crystal	symmetry	system	theory	remark	result
rhombohedral CuCrSe2 (11-20)	No. 160	7.3 Å film	PBE	doubtful	density of states within about 0.2 eV of the Fermi level 0.205 states/eV per atom; spin polarisation near the Fermi level 99.99 %
orthorhombic MoVS4	No. 51	2D sheet, 1 layer	r2SCAN	-	density of states within about 0.2 eV of the Fermi level 0.486 states/eV per atom
trigonal CoCuAl (11-20)	No. 156	4.0 Å film	PBE	-	density of states within about 0.2 eV of the Fermi level 0.828 states/eV per atom; spin polarisation near the Fermi level -24.71 %; largest spin moment on one atom 1.566 μB
rhombohedral MgAl (11-20)	No. 166	9.2 Å film	PBE+rVV10L	-	density of states within about 0.2 eV of the Fermi level 0.415 states/eV per atom
InBi	-	film, in (100) orientation,, about 10 Å thick, with Sb for the outermost Bi	r2SCAN	-	density of states within about 0.2 eV of the Fermi level 0.293 states/eV per atom
PtCrSb2	-	(10-10) film, about 7 Å thick, with Bi for the outermost Sb	LDA	-	density of states within about 0.2 eV of the Fermi level 0.559 states/eV per atom; spin polarisation near the Fermi level 22.18 %; largest spin moment on one atom 2.899 μB
delta′-NbN	P63/mmc	(10-10) surface, 10.3 Å film	PBE	-	density of states within about 0.2 eV of the Fermi level 0.520 states/eV per atom
orthorhombic TiNbSi4 (110)	No. 22	6.2 Å film	PBEsol	-	density of states within about 0.2 eV of the Fermi level 0.660 states/eV per atom
HfSTe	P3m1	sheet, 3 layers	r2SCAN+rVV10+SOC	-	density of states within about 0.2 eV of the Fermi level 0.157 states/eV per atom
rocksalt TiC (110)	-	10.7 Å film	vdW-DF	-	density of states within about 0.2 eV of the Fermi level 0.350 states/eV per atom
HfSe	-	film, in (11-20) orientation,, about 9 Å thick, with O for the outermost Se	PBEsol	-	density of states within about 0.2 eV of the Fermi level 0.548 states/eV per atom
PdNiIn3	P3m1	(11-20) surface, 6.7 Å film	PBE	-	density of states within about 0.2 eV of the Fermi level 0.478 states/eV per atom
PtPdGeSi	Pmn21	(100) surface, 5.3 Å film	PBE	-	density of states within about 0.2 eV of the Fermi level 0.451 states/eV per atom
monoclinic PtPdTe4 (010)	No. 12	4.0 Å film	LDA	doubtful	density of states within about 0.2 eV of the Fermi level 0.571 states/eV per atom
AlB2-type LuB2 (11-20)	No. 191	11.3 Å film	PBEsol	doubtful	density of states within about 0.2 eV of the Fermi level 0.343 states/eV per atom
orthorhombic Hf2TaC3	No. 71	-	LDA	-	density of states within about 0.2 eV of the Fermi level 0.236 states/eV per atom
monoclinic ordered Nb0.5Ta0.5O2	No. 8	2D sheet, 2 layers	LDA	-	density of states within about 0.2 eV of the Fermi level 0.518 states/eV per atom
rhombohedral Ru2RhCo2 (11-20)	No. 160	7.8 Å film	PBEsol	-	density of states within about 0.2 eV of the Fermi level 1.495 states/eV per atom; spin polarisation near the Fermi level -4.31 %; largest spin moment on one atom 1.648 μB
HfCuGe	I4/mmm	(001) surface, 20.0 Å film	PBEsol	-	density of states within about 0.2 eV of the Fermi level 0.378 states/eV per atom
KNi2Se2	I4/mmm	(100) surface, 7.7 Å film	PBEsol	-	density of states within about 0.2 eV of the Fermi level 1.037 states/eV per atom
trigonal Pt2Ga3 (0001)	No. 164	15.7 Å film	PBE	doubtful	density of states within about 0.2 eV of the Fermi level 0.214 states/eV per atom
Pd2BiSb	P-6m2	-	WC	-	density of states within about 0.2 eV of the Fermi level 0.490 states/eV per atom; mean Fermi velocity 7.794 10⁵ m/s
GaAl	Cmmm	(100) surface, 6.1 Å film	PBEsol	-	density of states within about 0.2 eV of the Fermi level 0.467 states/eV per atom
TiNbGe2Si2	C2	-	PBE	-	density of states within about 0.2 eV of the Fermi level 0.280 states/eV per atom